formula  space group  system  method  molecular-field Néel point (HSE06 fit to ordered spin states) [K]  Weiss temperature θ from exchange constants fitted to HSE06 spin-configuration energies [K]  HSE06 spin-wave bandwidth from exchange constants fitted to magnetic orderings [meV]  spin-wave velocity (HSE06, total-energy mapping) [km s⁻¹]
alpha-CuV2O6  P-1  transition: Néel  HSE06 fit to orders  14  -13  8  5.2
Pt3CoO6  Cmmm  transition: Néel  HSE06 fit to orders  7  -4  2  0.8
NiTeO3  Pnma  transition: Néel  HSE06 fit to orders  88  -85  23  8.7
CuBa2TeO6  I4/mmm  transition: Néel  HSE06 fit to orders  78  -67  43  24.2
Ba3FeSbO7  I4mm  transition: Néel  HSE06 fit to orders  562  -607  58  25.2
vanadyl difluoride  Cc  transition: Néel  HSE06 fit to orders  23  -18  13  4.2
VCu3O6  Cmc2_1  transition: Néel  HSE06 fit to orders  21  15  22  2.1
Fe2Sr3O5Br2  I4/mmm  transition: Néel  HSE06 fit to orders  1000  -1133  102  34.8